Computed values

Formula & System & Functional & Remark & PL FWHM (0 K, electron capture, initial charge +2) [eV] \\
\hline
baddeleyite-type HfO$_2$ & $\mathrm{Cd_{Hf}}$ defect, M$_{tot}$ = 2 μ_B at q = +2, M$_{tot}$ = 1 μ_B at q = +1 & HISS & the same atoms are lower as another defect; such values missed their lab check & 0.53 \\